{"formula": "polar o-phase (Pca21) HfO2 (111) film with 2 layers of metal ions and vacuum on both sides", "case": "polar axis c, with 4 H2O taken up on each face and 1 × (H⁺ taken off on the positive face and H⁺ added on the negative face) per 45 Å² cell", "xc": "r²SCAN+rVV10", "remark": "not checked against measurements", "mean cation–anion bond length in cation layer 1 (numbered from the positively polarized face) [angstrom]": 2.137, "mean cation–anion bond length in cation layer 2 (numbered from the positively polarized face) [angstrom]": 2.130}
{"formula": "a free-standing (110) film of 6 cation layers cut from tetragonal (P42/nmc) ZrO2", "case": "indexed on a 3.6 × 3.6 × 5.2 Å cell, with 1 × (3 O replaced by 2 N) on each face per 26 Å² cell", "xc": "r²SCAN+rVV10", "remark": "not checked against measurements; it may have no barrier to the lower form; only metastable", "mean bond length in cation plane 1 from the higher-E_vac surface [angstrom]": 2.094, "mean bond length in cation plane 2 from the higher-E_vac surface [angstrom]": 2.164, "mean bond length in cation plane 3 from the higher-E_vac surface [angstrom]": 2.169, "mean bond length in cation plane 4 from the higher-E_vac surface [angstrom]": 2.166, "mean bond length in cation plane 5 from the higher-E_vac surface [angstrom]": 2.149, "mean bond length in cation plane 6 from the higher-E_vac surface [angstrom]": 2.060}
{"formula": "polar o-phase (Pca21) Hf0.5Zr0.5O2 (111) film with 5 layers of metal ions and vacuum on both sides", "case": "polar axis c, Hf and Zr in alternate planes, at -3% biaxial strain, bare, faces named by its polarization as cut", "xc": "r²SCAN+rVV10", "remark": "not checked against measurements; the film left that phase as it relaxed, and what it became depends on the search", "mean cation–anion bond length in cation layer 1 (numbered from the positively polarized face) [angstrom]": 2.158, "mean cation–anion bond length in cation layer 2 (numbered from the positively polarized face) [angstrom]": 2.150, "mean cation–anion bond length in cation layer 3 (numbered from the positively polarized face) [angstrom]": 2.147, "mean cation–anion bond length in cation layer 4 (numbered from the positively polarized face) [angstrom]": 2.144, "mean cation–anion bond length in cation layer 5 (numbered from the positively polarized face) [angstrom]": 2.151}